Calculated properties

a-SiO2 with a surface OH coverage of 4.1 per nm², reaction BuCCH → C6H9* + H* (by C-H scission, opening one of the surface's Si-O bonds; BuCCH = 1-hexyne), surface cell area 1.45 nm² by ωB97M-V//r2SCAN+rVV10 (remark: not checked against measurements; one patch of a glass that a learned potential made; the slab has a lower form) -> reaction energy (from the separated reactants to the adsorbed products, with the surface annealed) -0.33 eV
surface reaction Ti(CH3)(NH2)Cl3(ads) + H(ads) → Ti(NH2)Cl3(ads) + CH4(ads) on N/Ti-terminated TiN(100) by rev-vdW-DF2 (remark: this method puts whole depositions too far uphill) -> reaction energy (each species adsorbed separately) -1.51 eV
reaction CoCp(CO)2* → CoCp(CO)* + CO* on Al/Co-terminated CoAl(110) by RPBE//rev-vdW-DF2 (remark: this method puts whole depositions too far uphill; the program warned about an electronic state) -> reaction energy (each species adsorbed separately) -0.81 eV
bare ruthenium(0001), reaction BuPO3H2 → O2P(OH)Bu* + H* (by O-H scission; BuPO3H2 = butylphosphonic acid), surface cell area 1.01 nm² by r2SCAN+rVV10 (remark: not checked against measurements) -> reaction energy (from the separated reactants to the adsorbed products) -2.90 eV
bare tungsten(110), reaction Hf(NMe2)4 → Hf(NMe2)3* + NMe2* (Hf(NMe2)4 = tetrakis(dimethylamido)hafnium) at a full inhibitor layer of 1,3-diisopropylimidazol-2-ylidene (bound by IiPr → C9H15N2* + ½ H2; 1.3 per nm²), surface cell area 1.48 nm² by r2SCAN+rVV10 (remark: not checked against measurements) -> reaction energy (from the separated reactants to the adsorbed products) -1.14 eV
the reaction SiH2Cl* → SiHCl* + H* on Ni/Si-terminated NiSi(111) by optB88-vdW//rev-vdW-DF2 (remark: not checked against measurements) -> reaction energy (each species adsorbed separately) -0.44 eV
surface reaction Mo(NH)Cl3(ads) → MoNCl3(ads) + H(ads) on the Mo/N-terminated (001) plane of β-Mo2N by rev-vdW-DF2 (remark: this method puts whole depositions too far uphill; the program warned about an electronic state) -> reaction energy (each species adsorbed separately) -0.09 eV
*HCHO → *CH2 + *O on Ir(111) predosed with fluorine to 13.6 atoms nm⁻², supercell area of 1.03 nm² by optB88-vdW//rev-vdW-DF2 (remark: not checked against measurements) -> reaction energy (each species adsorbed separately) 1.42 eV
bare molybdenum(110), reaction EtOH → C2H5O* + H* (by C-H scission; EtOH = ethanol), surface cell area 1.12 nm² by rev-vdW-DF2//r2SCAN+rVV10 (remark: not checked against measurements) -> reaction energy (from the separated reactants to the adsorbed products) -1.42 eV
a-Al2O3 with a surface OH coverage of 7.2 per nm², reaction C4H10O3P* + H2 → BuPO3H2 + H* at a full inhibitor layer of butylphosphonic acid (bound by BuPO3H2 + OH* → PC4H10O3* + H2O; 5.4 per nm²), surface cell area 1.11 nm² by HSE06-D3(BJ)//r2SCAN+rVV10 (remark: r2SCAN+rVV10 missed its lab check on layers' densities and losses; one patch of a glass that a learned potential made; other bonds change too; the reference surface relaxed to a lower form; the slab has a lower form) -> reaction energy (from the separated reactants to the separated products) 2.66 eV, desorption energy of the gaseous product 1.06 eV
a-HfO2 with a surface OH coverage of 6.7 per nm², reaction [C5H7O2]* + MoCl5 → Cl* + [C5H7O2]MoCl4* at a full inhibitor layer of acetylacetone (enol) (bound by Hacac + OH* → C5H7O2* + H2O; 3.3 per nm²), less one molecule per cell,, surface cell area 1.19 nm² by optB88-vdW//r2SCAN+rVV10 (remark: not checked against measurements; one patch of a glass that a learned potential made) -> reaction energy (from the separated reactants to the adsorbed products) -0.38 eV
Ta(CH3)3Cl2 + AlCl2 → Ta(CH3)3Cl + AlCl3 reaction with all species adsorbed on Al-terminated Al3Ta(110) by RPBE//rev-vdW-DF2 (remark: this method puts whole depositions too far uphill; an adsorbed state has a lower form, perhaps behind a barrier) -> reaction energy (each species adsorbed separately) -1.43 eV
bare copper(111), reaction MoO2Cl2 → MoO2Cl* + Cl* at a full inhibitor layer of butylphosphonic acid (bound by BuPO3H2 → PC4H10O3* + ½ H2; 5.4 per nm²), surface cell area 1.48 nm² by optB88-vdW//r2SCAN+rVV10 (remark: not checked against measurements; includes a rearrangement of the surface; the inhibitors move aside, over an unknown barrier) -> reaction energy (from the separated reactants to the adsorbed products) 0.78 eV
H atom transfer from adsorbed CH2CHCHC to the Al-terminated RuAl(100) surface, leaving CHCHCHC* by optB88-vdW//rev-vdW-DF2 (remark: not checked against measurements) -> reaction energy (each species adsorbed separately) 0.47 eV
Si(100)-(2×1), with one Cl on each dimer atom, etch step (*Si)2(*SiCl)GeCl + Cl(g) → Ge-Cl-Si, with the radical bridging the two atoms whose bond has parted (Cl• breaking the Ge-Si dimer bond, from the Ge side; Ge in place of the reacting Si atom), 1.18 nm² cell by rev-vdW-DF2//r2SCAN+rVV10 (remark: not checked against measurements; its electronic state is in doubt; other bonds change too; without the halogen atom's spin-orbit coupling) -> reaction energy (from the separated reactants to the product) -1.51 eV
Rh(c-CCHCHCHCH)(CH2CHCHCH2)* → Rh(CH2CHCHCH2)* + c-CCHCHCHCH* on Rh(211) by rev-vdW-DF2 (remark: this method puts whole depositions too far uphill) -> reaction energy (each species adsorbed separately) -0.09 eV